DFT results

Within DFT (PBEsol), the AgAu2 (0 1 0) surface in Immm (slab thickness = 4.1 Å) is found to have an average nearest-neighbor distance of 2.816 Å, a film thickness (nucleus to nucleus) of 2.113 Å and a minimum interatomic distance of 2.803 Å.
A (0001) film of Mn3Ir (about 8 Å thick) was studied in WC, where its electron work function equals 5.1 eV.
Within PBE0, Ge3Si3N8 in P-6 is found to have a calculated largest gap near EF of 5.612 eV and a calculated gap between the highest occupied and lowest unoccupied levels of 5.612 eV.
An isolated sheet of Sn2SSe3 was studied in PBEsol+D3 (remark: doubtful), where its ionization potential (IP) equals 5.9 eV.
Within DFT (PBEsol), a neutral Ti vacancy in TiTaAl4 in Imma (24-atom cell, from the pure elements) is found to have an E_form of 1.8 eV.
The (110) surface of zinc-blende GaAs in F-43m (18.1 Å film) was studied in Tersoff (force field), where its surface energy per unit area equals 0.9 J m-2. Experiment gives it a surface energy of 0.87 J/m² ((110) face, fracture energy, fracture experiments).
Within DFT (PBE), a neutral W vacancy (V_W) in a sheet of WSSe (36 atoms per supercell) (remark: doubtful) is found to have an E_vac − E_CBM of 4.8 eV.
Within DFT (PBE), the In6P5As (0 1 0) surface in Cm (slab thickness = 6.3 Å) is found to have an ionization potential (IP) of 5.2 eV.